First-principles data

## In2Al3P2As3 (space group No. 160)
GGA-PBEsol results
lowest optical phonon at the zone centre (negative if imaginary): 36.19 cm⁻¹

## PbCdSSe (space group No. 160)
MACE-MPA-0+D3(BJ) (machine-learned potential) results
lowest optical phonon at the zone centre (negative if imaginary): 61.79 cm⁻¹

## GaAlPSb (space group No. 156)
PET-OMat-S (machine-learned potential) results
lowest optical phonon at the zone centre (negative if imaginary): 52.91 cm⁻¹

## Li3GaAl2O6 (space group C2/m)
SevenNet-0 (machine-learned potential) results
lowest optical phonon at the zone centre (negative if imaginary): 167.2 cm⁻¹

## FeTeS (space group No. 14)
GGA-PBE results
lowest optical phonon at the zone centre (negative if imaginary): 37.87 cm⁻¹

## AgCuBr2 (space group No. 160)
PET-OMat-S (machine-learned potential) results
lowest optical phonon at the zone centre (negative if imaginary): 24.27 cm⁻¹

## MgInAlO4 (space group No. 160)
GGA-PBEsol results
lowest optical phonon at the zone centre (negative if imaginary): 117.5 cm⁻¹
mean electronic relative permittivity: 3.642
long-wavelength refractive index (mean over directions): 1.908
birefringence (extraordinary less ordinary index): -0.092

## InGaAl3As5 (space group No. 44)
PET-OMAD-S (machine-learned potential) results
lowest optical phonon at the zone centre (negative if imaginary): 48.23 cm⁻¹

## In2GaPAs2 (space group No. 8)
PET-MAD-S 1.6 (machine-learned potential) results
lowest optical phonon at the zone centre (negative if imaginary): 63.05 cm⁻¹

## Ga2AlAs2Sb (space group Imm2)
SevenNet-0 (machine-learned potential) results
lowest optical phonon at the zone centre (negative if imaginary): 65.90 cm⁻¹

## TaWMoP3 (space group P3m1)
PET-OMat-S (machine-learned potential) results
lowest optical phonon at the zone centre (negative if imaginary): 120.5 cm⁻¹

## Fe2SeTe (space group No. 187)
GGA-PBEsol results
lowest optical phonon at the zone centre (negative if imaginary): 122.5 cm⁻¹

## Ta2Nb2CN3 (space group No. 12)
MACE-MPA-0 (machine-learned potential) results
lowest optical phonon at the zone centre (negative if imaginary): 128.3 cm⁻¹

## Zr2NbCN2 (space group No. 44)
PET-MAD-S 1.6 (machine-learned potential) results
lowest optical phonon at the zone centre (negative if imaginary): 146.3 cm⁻¹

## SrMgScCd (space group P4mm)
SevenNet-l3i5 (machine-learned potential) results
lowest optical phonon at the zone centre (negative if imaginary): 71.29 cm⁻¹

## PtAgCuZn (space group No. 25)
GGA-PBEsol results
lowest optical phonon at the zone centre (negative if imaginary): 79.98 cm⁻¹